First-principles data

compound & symmetry & case & theory & remark & result \\
\hline
bare Ge(100), with buckled dimers (p(2×2)) & - & B atom (in B2H6; bonded to 4 H) of reacted B2H6 (rearranged), coverage 0.78 per nm² & r2SCAN on r2SCAN+rVV10 geometries & other products may be lower & Bader charge of B (ground state) 1.74 e; Bader charge of B (with the core hole, counting its charge) -0.04 e; adsorbate's gain of Bader electrons with the core hole (which overstates the charge transfer) 0.39 \\
BN (boron nitride) & F-43m, #216 & vacancy–vacancy complex (V_N–V_B), charge -2, atom: B with 3 N at 1.55 Å, 1.5 Å from the defect & r2SCAN & the vacancy's electrons may be shared out unevenly & Bader charge of B (ground state) 1.75 e; change in the Bader charge of B (from the perfect crystal) -0.44 e \\
Rh (rhodium metal) & Fm-3m, #225 & B interstitial at the (111) CTB & r2SCAN & - & Bader charge of B (on the lowest site in the fault) 0.30 e; distance from B to its nearest atom (on the lowest site in the fault) 2.011 Å; Bader charge of B (far from the fault) 0.31 e; distance from B to its nearest atom (far from the fault) 2.028 Å; relaxation volume (far from the fault) 8.8 Å³ \\
4H-silicon carbide & - & C–B complex (C_i–B_C), 4H polytype, charge -1, on the C site with 4 Si at 1.89 Å, atom: B with 1 C at 1.45 Å and 2 Si at 1.88 to 1.89 Å, part of the defect & r2SCAN & - & Bader charge of B (ground state) -0.53 e \\